molybdenum mononitride in P3m1, No. 156, point defect H_N, 1-in-18 replacement
functional: HSE06
energy of substitution: -0.4 eV

Sn₃PtIr₂Ru₃Ti₃ in Imm2, No. 44
functional: LDA
average DOS within approximately ±0.4 eV of the Fermi level: 0.410 states/eV per atom

lutetium disilicate in P2₁/c, No. 14
functional: SevenNet-l3i5 (machine-learned potential)
remark: without LO-TO splitting
top zone-centre optical mode: 1108 cm-1

SrS3 in Aea2, (100) surface, 13.5 Å film
functional: PBEsol
computed minimum direct band gap: 0.951 eV

Zn₄HgS₃Te₂ in R3m, No. 160
functional: r2SCAN
V/N: 24 Å³/atom

V₈O in P4₂/mnm, No. 136
functional: r2SCAN
B_0: 210 GPa

Hf₃GeO₈ in P2/m, No. 10, neutral point defect Ge_Hf (site 2 of 2), 24-atom supercell, elemental reference states
functional: r2SCAN
defect formation energy: 6.6 eV

Pt₅Rh₃ in C2, No. 5, neutral point defect V_Pt (next to 8 Pt and 4 Rh), 32-atom supercell
functional: r2SCAN
average outward relaxation of the first-neighbor shell around the defect: -0.061 angstrom
maximum atomic displacement in the host lattice: 0.083 angstrom

Sn₃PtRh₂La₃ in P31m, No. 157, neutral point defect V_Sn, 27-atom supercell
functional: HSE06
average DOS within approximately ±0.4 eV of the Fermi level: 0.431 states/eV per atom

SnAl₂HgO₆ in R-3, No. 148
functional: PBEsol
maximum phonon frequency at Γ (simulation cell): 600.7 cm-1

ordered Sn₀.₆Si₀.₁Ge₀.₃ in Imm2, No. 44
functional: PET-OMAD-S (machine-learned potential)
longitudinal acoustic velocity (polycrystalline average): 3.764 km s⁻¹
aggregate shear-wave velocity V_S: 1.981 km s⁻¹
elastic Debye temperature θ_D: 213.8 K

AlSiCN in P3m1, No. 156, (11-20) surface plane, thickness t = 10.8 Å
functional: PBEsol
specific surface energy: 2.6 J/m^2

FeMn₄Ti₅ in P4/mmm, No. 123, (101) surface plane, thickness t = 5.8 Å
functional: r2SCAN
remark: doubtful
total magnetic moment per atom: 0.7 μ_B/atom

GaInTe in P3m1, No. 156, (11-20) surface plane, thickness t = 10.4 Å
functional: HSE06
remark: doubtful: it includes the strain energy of another functional's geometry
specific surface energy: 0.3 J/m^2

In₄ZrSc₅ in P4/mmm, No. 123
functional: PBEsol
B_0: 74 GPa

CuHg3Co4S8 in R-3m
functional: r2SCAN
formation energy from the elements: -0.3 eV per atom